[r²SCAN+rVV10] substrate-free HfO2 film with a thickness of 6 cation layers, cut parallel to the (111) plane of the polar Pca21 crystal, polar axis c, with 1 × (OH⁻ added on the positive face and H⁺ added on the negative face), doped with 1 Al for Hf and 1 interstitial H per 45 Å² cell, dopants in the outermost cation layer at the polarization's positive face (remark: not checked against measurements): site-averaged aluminum effective coordination number = 4.8, mean aluminum bond length ⟨d⟩ = 1.894 Å, mean net atomic charge of Al from Bader analysis = 2.50 e, smallest Al-to-H distance r_min = 4.42 Å, mean bond-vector change far from the dopant atoms = 0.00 Å